Simulation summary

harmonic transition-state theory on rev-vdW-DF2 run on dissociation of adsorbed AlH(CH₃)₂ into adsorbed AlH(CH₃) and CH₃ on Al/Ni-terminated NiAl(110) with 1.2 1,4-diisopropyl-1,4-diazabutadiene (iPr-dad) per nm² already adsorbed, 1.64 nm² cell, iPr-dad: 1,4-diisopropyl-1,4-diazabutadiene (remark: this method missed its lab check on clean surfaces' barriers) finished: base-10 logarithm of the forward reaction rate constant in s⁻¹ at 200 °C = 6.2, base-10 logarithm of the forward reaction rate constant in s⁻¹ at 300 °C = 7.2, base-10 logarithm of the forward reaction rate constant in s⁻¹ at 400 °C = 7.9, log10 k_b (s⁻¹ per site, unit coverages) at 300 °C = 11.7, log10 of the reactive sticking probability at 300 °C, assuming no blocking by the layer = 0.0